An H atom (of a hydroxyl; nearest O at 0.967 and 2.50 Å; its O has Zn at 1.99 Å (which has 4 O), In at 2.27 Å (6 O), In at 2.36 Å (6 O)) at interstitial H (charge +1; as a hydroxyl; nearest metals Zn at 2.4 Å, In at 2.6 Å, In at 2.7 Å, Zn at 2.9 Å and Zn at 3.0 Å) in amorphous 1:1:2 indium-gallium-zinc oxide was studied in DFT (r2SCAN) (remark: such values missed their lab check, which had only other elements; a learned potential made the glass), where its ²H QCC (C_Q) equals 0.300 MHz and its electric field gradient asymmetry parameter equals 0.01.
Within HSE06 on r2SCAN geometries, an H atom (neighbours Zn at 1.82 Å (which has 4 O), In at 1.98 Å (5 O); nearest O at 2.27 and 2.45 Å; H at 1.260 Å) at two interstitial H from a split H2 (charge 0; as one H on metal and a hydroxyl; the metals nearest to either H are Zn at 1.8 Å, In at 2.0 Å, Zn at 2.5 Å, In at 2.6 Å and In at 2.6 Å) in amorphous InZnO_x (In/Zn = 2/1) (remark: such values missed their lab check, which had only other elements; a learned potential made the glass) is found to have a ²H QCC (C_Q) of -0.033 MHz and an electric field gradient asymmetry parameter of 0.35.
An H atom (of a hydroxyl; nearest O at 0.964 and 2.70 Å; its O has Ga at 1.98 Å (which has 6 O), In at 2.23 Å (7 O)) at interstitial H (charge -1; as a hydroxyl; nearest metals Ga at 2.6 Å, In at 2.7 Å, Ga at 2.8 Å, Ga at 3.1 Å and Ga at 3.2 Å) in amorphous InGaO_x (In/Ga = 1/5) was studied in HSE06 on r2SCAN geometries (remark: such values missed their lab check, which had only other elements; a learned potential made the glass; metals trap two of the electrons, and in HSE06 such forms are almost never as stable as charge +1; includes a lasting rearrangement of the glass), where its ²H QCC (C_Q) equals 0.310 MHz and its electric field gradient asymmetry parameter equals 0.05.
An H atom (neighbours Ga at 1.58 Å (which has 3 O), Ga at 2.12 Å (4 O); nearest O at 2.67 and 2.78 Å) at interstitial H (charge -1; as H on metal; nearest metals Ga at 1.6 Å, Ga at 2.1 Å, In at 3.1 Å, Ga at 3.3 Å and Ga at 3.4 Å) in amorphous 1:4:1 indium-gallium-zinc oxide was studied in DFT (r2SCAN) (remark: such values missed their lab check, which had only other elements; a learned potential made the glass; usually not the lowest form at this charge; includes a lasting rearrangement of the glass), where its ²H QCC (C_Q) equals 0.072 MHz and its electric field gradient asymmetry parameter equals 0.15.
An H atom (neighbours Zn at 1.86 Å (which has 3 O), Zn at 1.90 Å (4 O), In at 1.90 Å (4 O); nearest O at 2.46 and 2.65 Å) at an O vacancy holding one H (charge +1; as H on metal; the missing O was bonded to 2 In and 2 Zn; nearest metals In at 1.9 Å, Zn at 2.0 Å, Zn at 2.2 Å, In at 3.0 Å and Ga at 3.0 Å) in amorphous 1:1:4 indium-gallium-zinc oxide was studied in DFT (r2SCAN) (remark: such values missed their lab check, which had only other elements; a learned potential made the glass; the sign means little, as η is near 1), where its ²H QCC (C_Q) equals 0.041 MHz and its electric field gradient asymmetry parameter equals 0.91.
Within LAK on r2SCAN geometries, an H atom (of a hydroxyl; nearest O at 0.970 and 2.44 Å; its O has Ga at 1.89 Å (which has 4 O), In at 2.22 Å (6 O); H at 1.60 Å) at an O vacancy holding two H (charge +2; as one H on metal and a hydroxyl; the missing O was bonded to 1 In, 1 Ga and 1 Zn; nearest metals Zn at 1.9 Å, Ga at 1.9 Å, In at 2.3 Å, Ga at 3.3 Å and In at 3.7 Å) in amorphous 3:2:1 indium-gallium-zinc oxide (remark: such values missed their lab check, which had only other elements; a learned potential made the glass) is found to have a ²H QCC (C_Q) of 0.277 MHz and an electric field gradient asymmetry parameter of 0.08.
Within LAK on r2SCAN geometries, an H atom (neighbours Ga at 1.52 Å (which has 3 O); nearest O at 2.32 and 2.63 Å) at an O vacancy holding one H (charge -1; as H on metal; the missing O was bonded to 1 In, 1 Ga and 1 Zn; nearest metals Zn at 1.7 Å, In at 1.9 Å, Ga at 2.3 Å, Ga at 2.6 Å and Ga at 3.1 Å) in InGaZnO4 in the amorphous state (remark: such values missed their lab check, which had only other elements; a learned potential made the glass; it may ionize in a larger cell; metals trap two of the electrons, and in HSE06 such forms are almost never as stable as charge +1) is found to have a ²H QCC (C_Q) of 0.086 MHz and an electric field gradient asymmetry parameter of 0.05.
Within DFT (r2SCAN), an H atom (of a hydroxyl; nearest O at 0.974 and 2.01 Å; its O has Ga at 1.92 Å (which has 4 O), Ga at 2.17 Å (5 O)) at interstitial H (charge -1; as a hydroxyl; nearest metals Ga at 2.5 Å, Ga at 2.8 Å, Ga at 2.8 Å, Ga at 2.8 Å and Zn at 3.2 Å) in amorphous GaZnO_x (Ga/Zn = 5/1) (remark: such values missed their lab check, which had only other elements; a learned potential made the glass; metals trap two of the electrons) is found to have a ²H QCC (C_Q) of 0.267 MHz and an electric field gradient asymmetry parameter of 0.09.
An H atom (of a hydroxyl; nearest O at 0.970 and 2.05 Å; its O has Ga at 1.87 Å (which has 4 O), Zn at 2.02 Å (4 O)) at interstitial H (charge +1; as a hydroxyl; nearest metals Ga at 2.5 Å, Zn at 2.5 Å, Zn at 2.6 Å, In at 2.8 Å and Ga at 3.0 Å) in amorphous 1:2:1 indium-gallium-zinc oxide was studied in LAK on r2SCAN geometries (remark: such values missed their lab check, which had only other elements; a learned potential made the glass), where its ²H QCC (C_Q) equals 0.278 MHz and its electric field gradient asymmetry parameter equals 0.06.
Within DFT (r2SCAN), an H atom (of a hydroxyl; nearest O at 0.981 and 1.77 Å; its O has Ga at 1.90 Å (which has 5 O), In at 2.19 Å (5 O)) at interstitial H (charge -1; as a hydroxyl; nearest metals Ga at 2.3 Å, Ga at 2.4 Å, In at 2.6 Å, In at 2.8 Å and Ga at 3.0 Å) in amorphous InGaO_x (In/Ga = 2/1) (remark: such values missed their lab check, which had only other elements; a learned potential made the glass; it may ionize in a larger cell; metals trap two of the electrons, and in HSE06 such forms are almost never as stable as charge +1; includes a lasting rearrangement of the glass) is found to have a ²H QCC (C_Q) of 0.240 MHz and an electric field gradient asymmetry parameter of 0.08.
An H atom (neighbours Zn at 1.58 Å (which has 2 O), In at 2.15 Å (5 O), In at 2.42 Å (4 O); nearest O at 2.51 and 2.52 Å) at an O vacancy with one H 2.0 Å away (charge -1; as H on metal; the missing O was bonded to 1 In and 3 Zn; the metals nearest to the vacant site are In at 1.6 Å, Zn at 1.9 Å, Zn at 2.1 Å, Zn at 2.6 Å and Zn at 3.3 Å) in amorphous In-Zn oxide (In:Zn = 1:1) was studied in LAK on r2SCAN geometries (remark: such values missed their lab check, which had only other elements; a learned potential made the glass; it may ionize in a larger cell; metals trap two of the electrons, and in HSE06 such forms are almost never as stable as charge +1), where its ²H QCC (C_Q) equals 0.074 MHz and its electric field gradient asymmetry parameter equals 0.11.
An H atom (neighbours Zn at 1.63 Å (which has 3 O), Ga at 1.79 Å (4 O); nearest O at 2.42 and 2.50 Å) at interstitial H (charge -1; as H on metal; nearest metals Zn at 1.6 Å, Ga at 1.8 Å, Ga at 2.9 Å, Zn at 3.1 Å and Zn at 3.2 Å) in amorphous GaZnO_x (Ga/Zn = 2/1) was studied in DFT (r2SCAN) (remark: such values missed their lab check, which had only other elements; a learned potential made the glass; usually not the lowest form at this charge), where its ²H QCC (C_Q) equals 0.051 MHz and its electric field gradient asymmetry parameter equals 0.64.